Computed values

DFT-r2SCAN gives monoclinic Fe₂AsP (P2₁/m) a total magnetic moment per atom of 0.0 Bohr magnetons per atom. DFT-PBE predicts that tetragonal Li₂(N₃)Br (P4̄m2) has a theoretical Eg of 4.3 eV. r2SCAN+U gives trigonal Fe₂ScF₉ (P3̄m1) a crystallographic density Dx of 3.02 g/cm3 and an E_compound − E_competing phases of 12 meV/atom. PBEsol+DMFT at 600 K, paramagnetic gives orthorhombic CoTeO₃ (Pnma) (double counting: following, kelvin: 600) a DMFT band gap in the paramagnetic phase of 3.7 eV, a largest long-lived local moment along one axis in paramagnetic DMFT of 2.9 μ_B and a largest instantaneous local magnetic moment along one axis from DMFT of 2.90 μ_B. Experiment gives Ba3Sb2 (phase not stated) a formation enthalpy of -1.52 eV/atom. DFT-PBE gives trigonal Ba₃Sb₂ (P3̄m1) a heat of formation of -1.0 eV/atom. DFT-r2SCAN gives V4Os2BeSi (P1) a heat of formation of -0.4 eV/atom. DFT-r2SCAN predicts that tetragonal LaCuSiH (P4/nmm) has a heat of formation of -0.6 eV/atom. r2SCAN+U predicts that K2MnP2O7 (Pmmn) has a heat of formation of -2.5 eV/atom. r2SCAN+U predicts that K3Ni2F8 (Pmma) has a maximum on-site magnetic moment of 1.69 μ_B, a saturation magnetic polarisation Js of 0.00 T and an energy advantage of parallel spin alignment over the best alternative arrangement of -53 meV per magnetic atom. DFT-r2SCAN gives tetragonal Zr₅Tl₃ (I4/mcm) (no spin) a crystallographic density Dx of 9.69 g/cm3, an E_coh of 4.51 eV/atom and a DOS at EF of 1.14 per eV per atom. r2SCAN+rVV10 gives orthorhombic NiBi₂ (Pbcm) a total magnetic moment per atom of 0.0 Bohr magnetons per atom. r2SCAN+rVV10 predicts that NaNiF4 (P21/c) has a heat of formation of -2.4 eV/atom. r2SCAN+rVV10 predicts that triclinic Pb₉C₃₆ClF₁₇ (P1) has a crystallographic density Dx of 5.49 g/cm3, an E_compound − E_competing phases of 19 meV/atom, an E_coh of 6.18 eV/atom and a DOS at EF of 0.00 per eV per atom. DFT-r2SCAN predicts that monoclinic NiVO₃ (C2/m) has a heat of formation of -2.0 eV/atom. optB86b-vdW gives orthorhombic Cd(NH₂)I (Pmm2) a theoretical offset of the lowest direct gap above the band gap Eg in a free-standing single layer of 0.10 eV, an ionisation energy of a free-standing layer of 4.51 eV, a vacuum level difference across the freestanding monolayer of 2.39 eV, a theoretical bandgap difference ΔEg (isolated layer minus bulk crystal) of -0.38 eV and a 2D magnetization M2D of a freestanding layer of 0 μB per nm². r2SCAN+U predicts that tetragonal BiCoO₃ has a volume of 13 Å^3/atom.